MgZnCd2O4 (No. 6) by WC => hole mass (harmonic mean over directions) 0.382 m_e, energy of mixing from MgZn3O4 and MgCd3O4 in the Pm structure 1.788 meV/atom
Cd2I3Cl (No. 166), isolated sheet, 2-layer by PBE+D3(BJ) (remark: doubtful) => hole mass (harmonic mean over directions) 0.590 m_e
CsRbMnHgF6 (No. 216) by PBEsol+U (remark: doubtful) => hole mass (harmonic mean over directions) 1.123 m_e
InGaSe2 (No. 160) by PBE+D3(BJ) => hole mass (harmonic mean over directions) 0.120 m_e, shear modulus (Hill average) 17.24 GPa, Young's modulus (Hill average) 43.04 GPa, elastic constant C11 74.98 GPa, elastic constant C12 21.71 GPa
HfSn3S4Se4, sheet by DFT (LDA) => hole mass (harmonic mean over directions) 0.411 m_e
MgCdAl2In2S8 (No. 44) by DFT-r2SCAN (remark: doubtful) => hole mass (harmonic mean over directions) 1.104 m_e
Sn2SiGeS8 (C2) by DFT-PBEsol => hole mass (harmonic mean over directions) 0.808 m_e, energy of mixing from SiGe3S8 and Sn3SiS8 in the C2 structure -7.205 meV/atom
γ-TaNO by vdW-DF-cx (remark: doubtful) => hole mass (harmonic mean over directions) 1.097 m_e
Ga4Al2P3Sb2As (No. 8) by SCAN => hole mass (harmonic mean over directions) 0.172 m_e
ScInAl2N4 (No. 10) by DFT (LDA) (remark: doubtful) => hole mass (harmonic mean over directions) 0.539 m_e
CuI (No. 129), isolated sheet, 3-layer by r2SCAN+D3(BJ) => hole mass (harmonic mean over directions) 0.580 m_e
Mo3S4Se2 (No. 8), isolated sheet, 1-layer by DFT (LDA) (remark: doubtful) => hole mass (harmonic mean over directions) 0.619 m_e
ZnSc2O4 (No. 160) by DFT-PBE (remark: doubtful) => hole mass (harmonic mean over directions) 2.465 m_e
GaAlIn2O6 (No. 6) by DFT-PBE => hole mass (harmonic mean over directions) 1.595 m_e
HfZrS2Se2 (P2/m) by GLLB-SC => hole mass (harmonic mean over directions) 0.533 m_e
LaYO2I2 (Imma) by DFT (LDA) (remark: doubtful) => hole mass (harmonic mean over directions) 0.585 m_e
SnGeSi2O8 (No. 1) by DFT-PBE (remark: doubtful) => hole mass (harmonic mean over directions) 3.606 m_e
Cd2MgZnTe4 (No. 82) by GLLB-SC => hole mass (harmonic mean over directions) 0.278 m_e
Al2TaNbO8 (No. 8) by DFT-r2SCAN (remark: doubtful) => hole mass (harmonic mean over directions) 1.323 m_e
Cs2PbSnCl6 (No. 225) by DFT-r2SCAN => hole mass (harmonic mean over directions) 0.158 m_e
YLuNi2Sb2 (P-4m2) by DFT-r2SCAN => hole mass (harmonic mean over directions) 0.218 m_e, highest zone-centre vibration of the computed cell 211.8 cm⁻¹, energy of mixing from LuNiSb and YNiSb in the F-43m structure 3.24 meV/atom
ScZnAlO4 (No. 160) by DFT-PBEsol (remark: doubtful) => hole mass (harmonic mean over directions) 1.753 m_e
InGa2Al3As6 (No. 1) by DFT-PBE => hole mass (harmonic mean over directions) 0.138 m_e
Na4O12I3Br (R3) by DFT-r2SCAN (remark: doubtful) => hole mass (harmonic mean over directions) 2.662 m_e